Calculated properties

compound	symmetry	system	theory	remark	result
Ir(acac)3 adsorbed on Ir(211) precovered with 5.5 CO per nm²	-	1.82 nm² cell, acac: acetylacetonate	rev-vdW-DF2	-	q_Bader(ads) 0.33 e; adsorbate-induced work function change -1.72 eV; maximum harmonic vibrational wavenumber of the adsorbate 3116 1/cm
amorphous InGaZnO4 surface carrying 6.9 × 10¹⁴ OH/cm²	-	band of the In-O stretch of OH bonded to Ga and In (mixed with the skeletal bend at OH bonded to Ga and In; skeletal bend at Mo bonded to Cl and four O; one mode per cell) at the reacting site before the step O-MoO2Cl* + H2O → O-MoO2(OH)* + HCl (earlier: MoO2Cl2 binds at O-H and loses Cl as HCl), cell covering 1.2 square nanometres	GGA-PBEsol	not checked against measurements; one small patch, and a learned potential made the glass; less sure, as it couples to atoms that were held; rough, from few k-points	IR intensity per cell summed over both in-plane directions 110 km/mol
As at the Σ3 (112)[1-10] symmetric tilt grain boundary in bcc Mo	-	most stable site, one solute atom per 0.73 nm²	r²SCAN	-	closest As-Mo separation at the solute atom 2.67 Å; Bader partial charge of the As impurity atom -0.85 e; Voronoi cell volume of the As solute 15.9 Å^3
TS2 for cleavage of the Ga–O bond of the Ga2O3 model cluster Ga(OH)2(H2O)-OGa(OH)2(H2O) by NH3 in water	-	3 further explicit waters, etchant at 1 mol/L, a path on which the metal first binds the new group; at this point: Ga-O breaks	B3LYP-D4/C-PCM	-	imaginary frequency magnitude 78 1/cm
ZrCl4 adsorbed on a bare TiC(100) slab	-	not dissociated, surface concentration 0.82E14 cm-2	rev-vdW-DF2	-	minimum Zr-C distance between adsorbate Zr and surface C 2.12 Å
initially bare rutile-phase TiO2(110) with O replaced by Br (2 Br per O) at an areal density of 5.2 O nm⁻²	-	simulation cell with a 1.15 nm² cross-section parallel to the surface	r2SCAN+rVV10	a rebuilt layer, which a real surface needn't reach; from a provisional projection; sensitive to the slab's thickness	average ICOHP of the Br-Ti bonds for added Br coordinated to 2 Ti -2.57 eV; average Br–Ti ICOBI of added Br atoms coordinated to 2 Ti 0.51
fragmentation of surface-bound SiHOCH3 into CH3O and SiH adsorbates on ZrSi2(021) (Si as the terminating layer, unit cell edges c < a < b)	-	-	RPBE//rev-vdW-DF2	-	activation energy (Ea) relative to the adsorbed reactant state 0.39 eV
Mg segregant at the coincidence interface between Mo(110) and β-Si3N4(0001)	-	one solute per 1.05 nm² of interface, lattice-matched at 15:2 surface cells with a 19.5° twist, mismatch strain of 3.6% and 1.5% taken up by Si3N4	r²SCAN	not checked against measurements; an idealized interface, with no sites tried inside the Si3N4; the fracture surfaces are metastable; the parted face has a broken bond, near which the guest sits; includes a transfer of charge that parted faces wouldn't have	E_seg^FS, solute from a bulk substitutional site in Mo to the Si3N4 fracture surface (negative = binding) -4.05 eV
CH3 adsorbed on an Al/Ni-terminated NiAl(110) slab already carrying 2.4 dmap per nm²	-	1.64 nm² cell, dmap: 1-dimethylamino-2-propoxide	r2SCAN+rVV10//rev-vdW-DF2	the same calculation in rev-vdW-DF2 missed its lab check on clean surfaces; the layer rearranges into a lower form than its reference; the clean surface's cell may differ in width	change in adsorption energy relative to the clean surface (positive = weaker binding) 0.11 eV
near-interface hydrogen interstitial in Al2O3/4H-SiC(0001)	-	Al2O3/4H-SiC(000-1) C-face interface 2, 0.2 Å into the amorphous Al2O3, neighbours 1 C at q = +1 and 1 C at q = -1	r²SCAN	one site in one model; shallow levels aren't counted; includes a wider rearrangement of the stack	stable charge state at the VBM of 4H-SiC 1 e; stable charge state at the CBM of 4H-SiC -1 e
Ti2AlN	P63/mmc	Cl migration by the interstitial mechanism, at the highest saddle for diffusion in three dimensions, Cl next to 3 Ti and 3 Al, host N displaced off the lattice sites	r²SCAN	-	d_min(Cl-Ti) 2.12 Å; d_min(Cl-Al) 2.65 Å; off-centre distance of chlorine from the closest ideal nitrogen site (vacated) 1.62 Å; jump length of Cl 2.29 Å
Cl diffusion along the Σ5 (210)[001] symmetric tilt grain boundary in fcc Rh	-	-	GGA-PBEsol	the same calculation in r2SCAN missed its lab check	activation energy for diffusion along [001] (including any defect formation energy) 1.08 eV; activation energy for diffusion along [1-20] (including any defect formation energy) 1.85 eV; activation energy difference relative to bulk diffusion, along the easiest direction -2.10 eV; ΔQ + E_seg for the direction of lowest activation energy, with ΔQ = Qgb − Q_bulk -3.68 eV
Pd	Fm-3m, #225	[100] tensile deformation with full transverse and shear relaxation	r²SCAN	a lower, probably false magnetic state was set aside; past the first instability in r2SCAN	elastic strain energy per atom under a tensile strain of 22.5% 194.0 meV atom⁻¹; elastic strain energy per atom under a tensile strain of 25% 238.5 meV atom⁻¹; elastic strain energy per atom under a tensile strain of 27.5% 284.9 meV atom⁻¹; elastic strain energy per atom under a tensile strain of 30% 332.9 meV atom⁻¹; elastic strain energy per atom under a tensile strain of 32.5% 381.7 meV atom⁻¹; elastic strain energy per atom under a tensile strain of 35% 430.9 meV atom⁻¹
hydroxylated bixbyite Y2O3(111), with 3.1 bridging OH per nm², after adsorbing 0.5 HCl per nm²	-	1.94 nm² cell	r2SCAN+rVV10	from a provisional projection	initial-state average ICOHP of the back bonds to O left unbroken, for surface Y that gains 1 added Cl neighbours -3.33 eV; avg. ICOHP (Y–O back bonds, intact), after modification, surface Y bound to 1 added Cl -3.09 eV
3R-MoS2	R3m, #160	Li on the Mo site	G0W0@r2SCAN + r2SCAN+rVV10 relaxation energies	a charge may not be stable; an unsure finite-size correction; not converged with the cell's size; not checked against measurements	transition level ε(2−/3−) measured from the VBM 1.44 eV
perovskite SrZrO3 with 1 V_Sr + 1 V_O per 8 f.u.	-	configuration: lowest-energy found, stress: none, space group: Pm, axes: pseudocubic (a ≤ b ≤ c)	GGA-PBEsol	not checked against measurements	cell length a 4.078 Å; b-axis length 4.091 Å; c 4.111 Å; formula unit volume Vfu 68.57 Å^3; average M–X–M angle between connected octahedra 157.3 deg; largest absolute difference between a cell angle and 90° 0.7 deg
amorphous GaZnO_x (Ga/Zn = 1/5)	-	O atom (bonded to 4 Zn; 2.39 Å from the defect) at an O vacancy holding two H (charge 0; as two H on metals; the missing O was bonded to 1 Ga and 3 Zn; nearest metals Ga at 1.6 Å, Zn at 2.1 Å, Zn at 2.2 Å, Zn at 3.0 Å and Zn at 3.5 Å)	r²SCAN	such values missed their lab check; a learned potential made the glass; includes a lasting rearrangement of the glass	¹⁷O quadrupole coupling constant (C_Q) -1.17 MHz; η (EFG) 0.59
HCOOH* → HCO* + OH* on the Ru(10-15) surface with 1.8 (Cp) nm⁻² preadsorbed	-	1.69 nm² of surface per periodic cell	harmonic transition-state theory on RPBE//rev-vdW-DF2	any barrier to entering the layer is left out	log10(sr) at 300 °C, with sr the reactive sticking coefficient without blocking by the layer -4.8
hydrogen interstitial (H_i) in amorphous Ga-Zn oxide with Ga:Zn = 1:2	-	156-atom supercell, sample 3, EF at the CBM, referenced to ½H2	HSE06 (relaxed in HSE06)	a learned potential made the glass; the activation energy is too high, to judge by measurements	E_f + Em (lowest formation energy, long-range migration barrier), q = +1 0.67 eV
F interstitial in amorphous In-Ga-Zn-O (In:Ga:Zn = 2:2:1)	-	-1 charge state, F as fluoride coordinated to three In atoms at 2.19, 2.23 and 2.46 Å	r²SCAN	a learned potential made the glass	highest harmonic vibrational frequency of the defect atoms (host fixed) 414 1/cm; q_Bader of that F -0.81 e
Ga1 N1	-	H interstitial neighboring Sn on the Ga site, total magnetic moment 1 μB for q = +1 and 0 μB for q = 0, metastable configuration at q = +1	DD-r2SCAN	one charge is never the lowest (negative U); such values missed their lab check	luminescence band width at 0 K for capture of an electron by the defect with charge +1 0.59 eV; FWHM at 0 K of the luminescence from hole capture by a centre of charge 0 0.42 eV
N1 Nb1	P-6m2, #187	Sb solute, chemical-potential range limited by precipitation of the pure elements or by vacancies forming spontaneously, without other compounds as competing phases	r²SCAN	this method missed its lab check; this route is in doubt	equilibrium activation energy Q for diffusion via N vacancies in the Nb-rich limit, measured from its lowest-energy site 7.53 eV; equilibrium activation energy Q for diffusion via N vacancies in the N-rich limit, measured from its lowest-energy site 15.50 eV
uncovered AlN(10-10)	-	band of the symmetric Si-C stretch of CH3 bonded to Si (mixed with the antisymmetric Al-N stretch of N bonded to three Al and Si; the lower in wavenumber of 2 such; one mode per cell) at the reacting site after the step SiMe3(NMe2) → SiMe3* + NMe2*, cell covering 0.9 square nanometres	rev-vdW-DF2	the product may have lower forms	average length of the bonds undergoing the stretching vibration 1.879 Å
aqueous conversion of [Zr(C2H3O2)2(H2O)4]²⁺ (dodecahedral, singlet, ligand bound by 4 carboxyl O) to [Zr(C2H3O2)2(H2O)6]²⁺ (dodecahedral, singlet, ligand bound by 2 carboxyl O)	-	balanced by liquid water; ligand, in any protonation state: acetate	LC-ωPBE-D3(BJ)/SMD//B3LYP-D4 with no outer waters	not checked against measurements	standard Gibbs energy change (ΔG°, 25 °C) 26.7 kJ/mol
diffusion of the interstitial H along the coincidence interface of Si-terminated CoSi2(111) with Ta-terminated WC-type TaN(0001)	-	commensurate 7:12 interface supercell, rotated 10.9°, TaN strained -2.2%/-2.2%	GGA-PBEsol	the same calculation in r2SCAN missed its lab check; an idealized interface	segregation energy referenced to the identical defect in bulk CoSi2 (negative values favor segregation) -1.14 eV
Mg1 O1	-	N on the O site, total magnetization (μB): 2 for q = +1, 1 for q = 0	DD-r2SCAN	-	transition level ε(+/0) measured from the VBM 2.15 eV; transition level ε(+/0) measured down from the CBM 6.48 eV
[La(C2O4)2(H2O)4]⁻ dissolved in water	-	dodecahedral, singlet, ligand bound by 4 carboxyl O; ligand, in any protonation state: oxalate	B3LYP-D4/C-PCM with no outer waters	-	highest vibrational wavenumber in the harmonic approximation 3845 1/cm
amorphous InZnO_x (In/Zn = 1/5)	-	Zn atom (bonded to 4 O; 2.92 Å from the defect) at interstitial H (charge -1; as H on metal; nearest metals In at 1.8 Å, Zn at 2.7 Å, In at 2.8 Å, Zn at 2.9 Å and Zn at 2.9 Å)	r²SCAN	such values missed their lab check; a learned potential made the glass; usually not the lowest form at this charge; includes a lasting rearrangement of the glass	zinc-67 quadrupolar coupling C_Q 23.6 MHz; η (EFG) 0.29
a single Ta adatom on Al(111) under 1.5% of biaxial tension	-	-	transition-state theory on PBEsol with r2SCAN+rVV10's prefactor	not checked against measurements; the adatom is metastable, as it's lower once it enters or rearranges the surface; the prefactor is assumed, and may be tenfold off; only a scale, as the barrier is under 3 kT	site-exchange rate per path with a top-layer atom, 250 °C 1.7e+11 s⁻¹; site-exchange rate per path with a top-layer atom, 400 °C 3e+11 s⁻¹
amorphous InZnO_x (In/Zn = 1/1)	-	O atom (neighbours Zn at 1.99 Å (which has 4 O), Zn at 2.01 Å (3 O), In at 2.10 Å (4 O), Zn at 2.32 Å (4 O); 2.94 Å from the defect) at interstitial H (charge -1; as H on metal; nearest metals Zn at 1.6 Å, In at 2.0 Å, In at 2.7 Å, Zn at 2.7 Å and Zn at 2.8 Å)	r²SCAN	not checked against measurements; a learned potential made the glass; usually not the lowest form at this charge; includes a lasting rearrangement of the glass; without the cell's charged background, about 0.2 eV higher per unit of positive charge; with the core hole its sign may differ	initial-state O 1s core-level binding energy shift relative to the O average in the defect-free film 0.31 eV; initial-state O 1s core-level binding energy shift relative to the same atom in the defect-free structure 0.70 eV
amorphous InGaO_x (In/Ga = 1/1)	-	Ga atom (bonded to 4 O; 3.47 Å from the defect) at an O vacancy (charge 0; the missing O was bonded to 1 In and 2 Ga; nearest metals In at 1.3 Å, Ga at 1.6 Å, In at 3.5 Å, Ga at 3.5 Å and Ga at 3.5 Å)	LAK on r2SCAN geometries	such values missed their lab check; a learned potential made the glass; includes a lasting rearrangement of the glass; the sign means little, as η is near 1	nuclear quadrupole coupling constant C_Q of ⁷¹Ga -9.9 MHz
Si(111) surface with each topmost Si atom capped by one CH3	-	F atom (bonded to C of the surface) of reacted XeF2 (split into Xe (with no bond to the surface), CH3F (with CH3 from the slab, with no bond to the surface) and F (on Si)), surface coverage 0.87 nm⁻²	HSE06 ΔSCF on r2SCAN+rVV10 geometries	its lab check passed, but had no case like this; other products may be lower	F 1s core-level binding energy (CLBE, from the surface's pre-adsorption vacuum level, aligned to one measured peak) 691.31 eV